Simulation summary

Within DFT (r2SCAN), the Hf-Rh-Pt compound HfRhPt (space group P63/mmc) is found to have a bulk resistivity × MFP, c direction of 10.37 10⁻¹⁶ Ω m². Within rVV10, ZrP2O6F2 (space group P-3m1) is found to have a frequency of the lowest Γ-point optical mode (negative values denote imaginary frequencies) of 23.67 1/cm. Within revTPSS, Sr2NaLaIr (space group P4/mmm) is found to have a computed bandgap of 0.00 eV. the Ir-Rh-Zn-Ga compound IrRhZnGa (space group F-43m) ((110) in-plane biaxial strain of +3%) was studied in DFT (r2SCAN), where its frequency of the lowest Γ-point optical mode (negative values denote imaginary frequencies) equals 141.8 1/cm. the Ti-Cu compound TiCu3 (space group Fm-3m) was studied in MACE-MPA-0 (machine-learned potential), where its K0 equals 143 GPa. Within PET-MAD-S 1.6+D3(BJ) (machine-learned potential), ordered Ga0.5Al0.5N (space group R3m) is found to have a ΔHf of -1.20 eV per atom. CsNO3 (space group R3m) was studied in DFT (PBEsol) (remark: doubtful), where its cell parameter along the c axis equals 10.46 Å. Within hybrid DFT (HSE06), AlGa2P2Sb (space group I-4m2) is found to have a computed minimum direct band gap of 1.267 eV. SrAg2O2 (space group I41/amd) was studied in DFT (PBEsol) (remark: without LO-TO splitting), where its highest Γ-point phonon frequency equals 546 1/cm. Within DFT (r2SCAN), the scandium indium nitride ScIn2N3 (space group P-3m1) ((0001) in-plane biaxial strain of -0.75%) is found to have a computed minimum direct band gap of 1.653 eV. the calcium yttrium selenide CaYSe2 (space group P4/mmm) was studied in DFT (LDA), where its frequency of the lowest Γ-point optical mode (negative values denote imaginary frequencies) equals 86.35 1/cm. Within DFT (r2SCAN), CdZnO2 (space group C222) (remark: doubtful: two programs disagree under PBEsol) is found to have an average lattice thermal conductivity at 300 K of 9.411 W m⁻¹ K⁻¹ and an average lattice thermal conductivity of the isotopically pure crystal at 300 K of 9.760 W m⁻¹ K⁻¹.